Simulation summary

Formula, Case, Theory, Remark, Result
wurtzite AlN with Ga on 12.5% of the cation sites and Y on 12.5% of the cation sites, "stress-free, one quasi-random Al36Ga6Y6N48 cell, single domain", DFT-HSE06, not checked against measurements, C11 329 GPa; C12 137 GPa; C13 119 GPa; C33 303 GPa; C44 97 GPa
w-AlN with 2.08% of the anion sites occupied by C and 2.08% by O, "relaxed lattice, Al48CN46O simulation cell, single ferroelectric domain", DFT-HSE06, not checked against measurements, C11 404 GPa; C12 142 GPa; C13 107 GPa; C33 358 GPa; C44 122 GPa
Cd-doped polar orthorhombic Hf0.5Zr0.5O2 (Pca2₁) with Cd on 3.12% of cation sites and charge-compensating vacancies on 1.56% of O sites, "zero stress, single Zr16Hf15CdO63 SQS, single domain, axis 1 ∥ long axis, axis 3 ∥ P (fluorite reference)", DFT-r2SCAN, not checked against measurements, C11 358 GPa; C22 384 GPa; C33 386 GPa; C23 129 GPa; C13 111 GPa; C12 140 GPa
wurtzite-type GaN with boron substituted on 6.25% of the cation sites, "cell and ions relaxed to zero stress, one Ga45B3N48 SQS cell, single ferroelectric domain", DFT (LDA), not checked against measurements, C11 382 GPa; C12 141 GPa; C13 103 GPa; C33 425 GPa; C44 102 GPa
polar orthorhombic (Pca21) Hf0.5Zr0.5O2 with Sc on 12.5% of the cation sites and compensating vacancies on 3.12% of the O sites, "stress-free, one quasi-random Hf14Zr14Sc4O62 cell, single domain, axis 1 the long one and 3 along the polarization as counted from fluorite", DFT-HSE06, not checked against measurements, C11 320 GPa; C22 397 GPa; C33 408 GPa; C23 129 GPa; C13 93 GPa; C12 124 GPa
"Al- and Ta-codoped o-Hf0.5Zr0.5O2 (Pca2₁), Al at 6.25% and Ta at 6.25% of the cation sublattice", "zero stress, single Hf14Zr14Al2Ta2O64 SQS, single domain, axis 1 ∥ long axis, axis 3 ∥ P (fluorite reference)", DFT-r2SCAN, not checked against measurements, C11 298 GPa; C22 389 GPa; C33 390 GPa; C23 128 GPa; C13 81 GPa; C12 113 GPa
Zr-alloyed polar Pca2₁ HfO2 with Zr on 25% of cation sites, "zero stress, single Hf24Zr8O64 SQS, single domain, axis 1 ∥ long axis, axis 3 ∥ P (fluorite reference)", DFT-HSE06, not checked against measurements, C11 378 GPa; C22 420 GPa; C33 411 GPa; C23 133 GPa; C13 107 GPa; C12 144 GPa
wurtzite AlN with Gd on 33.3% of the cation sites, "(0001) film at +3% biaxial strain, one quasi-random Al32Gd16N48 cell, single domain", DFT (LDA), not checked against measurements, C11 224 GPa; C12 112 GPa; C13 114 GPa; C33 205 GPa; C44 84 GPa
Ce-alloyed polar Pca2₁ ZrO2 with Ce on 12.5% of cation sites, "(111) film with εxx = εyy = +2% in the film plane, one quasirandom Zr28Ce4O64 supercell, monodomain, index 1 for the long axis, index 3 for the polarization direction relative to fluorite", r2SCAN+rVV10, not checked against measurements, C11 278 GPa; C22 359 GPa; C33 358 GPa; C23 119 GPa; C13 83 GPa; C12 104 GPa
wurtzite AlN with 16.7% Ca and 16.7% Ti on the cation sublattice, "(0001) film, equibiaxial strain +3%, one SQS realization (Al32Ca8Ti8N48), single polarization domain", r2SCAN+rVV10, not checked against measurements, C11 257 GPa; C12 109 GPa; C13 107 GPa; C33 186 GPa; C44 99 GPa
wurtzite-type GaN with lanthanum substituted on 33.3% of the cation sites, "(0001) film, equibiaxial strain +3%, one SQS realization (Ga32La16N48), single polarization domain", r2SCAN+rVV10, not checked against measurements, C11 148 GPa; C12 82 GPa; C13 95 GPa; C33 205 GPa; C44 46 GPa
polar orthorhombic (Pca21) ZrO2 with Y on 6.25% of the cation sites and Nb on 6.25% of the cation sites, "(001) film at -2% biaxial strain, one quasi-random Zr28Y2Nb2O64 cell, single domain, axis 1 the long one and 3 along the polarization as counted from fluorite", DFT-PBEsol, not checked against measurements, C11 420 GPa; C22 376 GPa; C33 385 GPa; C23 144 GPa; C13 137 GPa; C12 190 GPa
wurtzite GaN with 8.33% Zn and 8.33% Ti on the cation sublattice, "cell and ions relaxed to zero stress, one Ga40Zn4Ti4N48 SQS cell, single ferroelectric domain", DFT-r2SCAN, not checked against measurements, C11 336 GPa; C12 135 GPa; C13 103 GPa; C33 353 GPa; C44 88 GPa
wurtzite AlN with In on 16.7% of the cation sites, "(0001) film at -1% biaxial strain, one quasi-random Al40In8N48 cell, single domain", r2SCAN+rVV10, not checked against measurements, C11 381 GPa; C12 149 GPa; C13 109 GPa; C33 386 GPa; C44 101 GPa
wurtzite-type ZnO with magnesium substituted on 41.7% of the cation sites, "cell and ions relaxed to zero stress, one Zn28Mg20O48 SQS cell, single ferroelectric domain", DFT-PBEsol, not checked against measurements, C11 196 GPa; C12 113 GPa; C13 101 GPa; C33 182 GPa; C44 42 GPa
orthorhombic Pca2_1 ZrO2:Y (6.25% of cation sites) with compensating vacancies on 1.56% and additional uncompensated vacancies on 1.56% of the O sites, "zero stress, single Zr30Y2O62 SQS, single domain, axis 1 ∥ long axis, axis 3 ∥ P (fluorite reference)", r2SCAN+rVV10, not checked against measurements, C11 350 GPa; C22 367 GPa; C33 359 GPa; C23 123 GPa; C13 113 GPa; C12 144 GPa
wurtzite-type AlN with lanthanum substituted on 33.3% of the cation sites, "(0001) film, equibiaxial strain -3%, one SQS realization (Al32La16N48), single polarization domain", DFT (LDA), not checked against measurements, C11 222 GPa; C12 136 GPa; C13 108 GPa; C33 255 GPa; C44 38 GPa
wurtzite GaN with 8.33% Ca and 4.17% Ta on the cation sublattice, "cell and ions relaxed to zero stress, one Ga42Ca4Ta2N48 SQS cell, single ferroelectric domain", DFT (LDA), not checked against measurements, C11 310 GPa; C12 133 GPa; C13 113 GPa; C33 315 GPa; C44 81 GPa
Lu-doped polar orthorhombic Hf0.5Zr0.5O2 (Pca2₁) with Lu on 6.25% of cation sites and charge-compensating vacancies on 1.56% of O sites, "(111) film with εxx = εyy = +2% in the film plane, one quasirandom Hf15Zr15Lu2O63 supercell, monodomain, index 1 for the long axis, index 3 for the polarization direction relative to fluorite", DFT-r2SCAN, not checked against measurements, C11 275 GPa; C22 367 GPa; C33 371 GPa; C23 112 GPa; C13 72 GPa; C12 97 GPa
wurtzite-type Al0.75Sc0.25N with gallium substituted on 16.7% of the cation sites, "(0001) film, equibiaxial strain 0%, one SQS realization (Al28Sc12Ga8N48), single polarization domain", DFT-r2SCAN, not checked against measurements, C11 324 GPa; C12 144 GPa; C13 124 GPa; C33 262 GPa; C44 100 GPa
wurtzite GaN with Ca on 33.3% of the cation sites and Ta on 16.7% of the cation sites, "stress-free, one quasi-random Ga24Ca16Ta8N48 cell, single domain", DFT (LDA), not checked against measurements, C11 193 GPa; C12 108 GPa; C13 93 GPa; C33 129 GPa; C44 54 GPa
wurtzite GaN with Li on 12.5% of the cation sites and P on 12.5% of the cation sites, "stress-free, one quasi-random Ga36Li6P6N48 cell, single domain", DFT-r2SCAN, not checked against measurements, C11 285 GPa; C12 102 GPa; C13 78 GPa; C33 299 GPa; C44 82 GPa
Fe-doped polar orthorhombic ZrO2 (Pca2₁) with Fe on 6.25% of cation sites and charge-compensating vacancies on 1.56% of O sites, "zero stress, single Zr30Fe2O63 SQS, single domain, axis 1 ∥ long axis, axis 3 ∥ P (fluorite reference)", DFT-HSE06, not checked against measurements, C11 319 GPa; C22 389 GPa; C33 394 GPa; C23 131 GPa; C13 93 GPa; C12 124 GPa
wurtzite GaN with Fe on 25% of the cation sites, "stress-free, one quasi-random Ga36Fe12N48 cell, single domain", DFT-HSE06, not checked against measurements; an electronic state is unsure, C11 336 GPa; C12 138 GPa; C13 112 GPa; C33 356 GPa; C44 88 GPa
wurtzite AlN with 16.7% Zn and 16.7% Hf on the cation sublattice, "(0001) film, equibiaxial strain -3%, one SQS realization (Al32Zn8Hf8N48), single polarization domain", DFT (LDA), not checked against measurements, C11 343 GPa; C12 171 GPa; C13 135 GPa; C33 329 GPa; C44 72 GPa
"La- and Nb-codoped o-HfO2 (Pca2₁), La at 6.25% and Nb at 6.25% of the cation sublattice", "(001) film with εxx = εyy = +2% in the film plane, one quasirandom Hf28La2Nb2O64 supercell, monodomain, index 1 for the long axis, index 3 for the polarization direction relative to fluorite", DFT-PBEsol, not checked against measurements, C11 195 GPa; C22 340 GPa; C33 330 GPa; C23 104 GPa; C13 56 GPa; C12 58 GPa
wurtzite-type AlN with yttrium substituted on 25% of the cation sites, "cell and ions relaxed to zero stress, one Al36Y12N48 SQS cell, single ferroelectric domain", r2SCAN+rVV10, not checked against measurements, C11 286 GPa; C12 135 GPa; C13 119 GPa; C33 263 GPa; C44 86 GPa
wurtzite AlN with Y on 8.33% of the cation sites, "(0001) film at -1% biaxial strain, one quasi-random Al44Y4N48 cell, single domain", DFT (LDA), not checked against measurements, C11 362 GPa; C12 157 GPa; C13 125 GPa; C33 339 GPa; C44 98 GPa
"Ge- and Ti-codoped o-ZrO2 (Pca2₁), Ge at 3.12% and Ti at 3.12% of the cation sublattice", "zero stress, single Zr30GeTiO64 SQS, single domain, axis 1 ∥ long axis, axis 3 ∥ P (fluorite reference)", DFT-HSE06, not checked against measurements, C11 274 GPa; C22 382 GPa; C33 388 GPa; C23 127 GPa; C13 77 GPa; C12 102 GPa
wurtzite-type AlN with scandium substituted on 16.7% of the cation sites, "(0001) film, equibiaxial strain -1%, one SQS realization (Al40Sc8N48), single polarization domain", DFT-PBEsol, not checked against measurements, C11 342 GPa; C12 153 GPa; C13 126 GPa; C33 288 GPa; C44 96 GPa
polar orthorhombic (Pca21) HfO2 with Al on 6.25% of the cation sites and V on 6.25% of the cation sites, "stress-free, one quasi-random Hf28Al2V2O64 cell, single domain, axis 1 the long one and 3 along the polarization as counted from fluorite", r2SCAN+rVV10, not checked against measurements, C11 263 GPa; C22 385 GPa; C33 377 GPa; C23 130 GPa; C13 67 GPa; C12 113 GPa
polar o-HfO2 co-doped with cation-site V (6.25%) and anion-site N (3.12%), "zero stress, single Hf30V2O62N2 SQS, single domain, axis 1 ∥ long axis, axis 3 ∥ P (fluorite reference)", DFT-HSE06, not checked against measurements, C11 297 GPa; C22 397 GPa; C33 395 GPa; C23 126 GPa; C13 81 GPa; C12 114 GPa